{"formula": "a shorted capacitor of polar (Pca21) Hf0.5Zr0.5O2 (001) between Ti-ended TiN(111) electrodes", "case": "8 cation planes thick, ordered alloy, rock-salt TiN strained to fit the film, abrupt single-domain model, polarization counted from cubic fluorite, with 1/2 O removed for each outermost cation at its top interface, polarized away from the top interface", "xc": "RPBE on r²SCAN+rVV10 geometries", "remark": "not checked against measurements; the film became distorted at an interface; the reference film became distorted at an interface", "n-type Schottky barrier shift at the top interface with respect to the stoichiometric case [eV]": 0.16}
{"formula": "a shorted capacitor of polar (Pca21) Hf0.5Zr0.5O2 (001) between Mo(110) electrodes", "case": "8 cation planes thick, ordered alloy, bcc Mo strained to fit the film, abrupt single-domain model, polarization counted from cubic fluorite, with Nb in place of all the outermost cations and 1/2 O added for each outermost cation at its top interface, polarized toward the top interface", "xc": "RPBE on r²SCAN+rVV10 geometries", "remark": "not checked against measurements", "n-type Schottky barrier shift at the top interface with respect to the stoichiometric case [eV]": 0.22}